Computed values

Compound & Space group & Functional & Result \\
\hline
AsCrLaO & No. 129 & r²SCAN & La 5d partial density of states at the Fermi level per eV per La atom 0.094; La 4f partial density of states at the Fermi level per eV per La atom 0.034; Cr 3d partial density of states at the Fermi level per eV per Cr atom 1.19; As 4s partial density of states at the Fermi level per eV per As atom 0.015; As 4p partial density of states at the Fermi level per eV per As atom 0.58; O 2p partial density of states at the Fermi level per eV per O atom 0.030 \\
As$_{2}$La$_{3}$ & No. 166 & r2SCAN+rVV10 & La 5d partial density of states at the Fermi level per eV per La atom 0.41; La 4f partial density of states at the Fermi level per eV per La atom 0.048; As 4s partial density of states at the Fermi level per eV per As atom 0.006; As 4p partial density of states at the Fermi level per eV per As atom 0.054 \\
CoMgZn$_{11}$ & No. 12 & r²SCAN & Co 3d partial density of states at the Fermi level per eV per Co atom 1.20; Zn 3d partial density of states at the Fermi level per eV per Zn atom 0.008 \\
RhAuAl2 & Cm & r²SCAN & Rh 4d partial density of states at the Fermi level per eV per Rh atom 0.58; Au 5d partial density of states at the Fermi level per eV per Au atom 0.054; Al 3p partial density of states at the Fermi level per eV per Al atom 0.18 \\